Sc₂GaSi (scandium gallium silicide) (P2₁/m, #11) | r²SCAN | product of resistivity and electron mean free path along the least favourable axis: 45.3 ×10⁻¹⁶ Ω m²
Ti₂IrPd intermetallic (P4/mmm, #123) | r²SCAN | product of resistivity and electron mean free path along the least favourable axis: 10.5 ×10⁻¹⁶ Ω m²
Rh₂VAl intermetallic (I4/mmm, #139) | r²SCAN | product of resistivity and electron mean free path along the least favourable axis: 26.0 ×10⁻¹⁶ Ω m² | current spin polarization: -11 %
ScCuGa₂ intermetallic (Pnma, #62) | r²SCAN | product of resistivity and electron mean free path along the least favourable axis: 36.7 ×10⁻¹⁶ Ω m²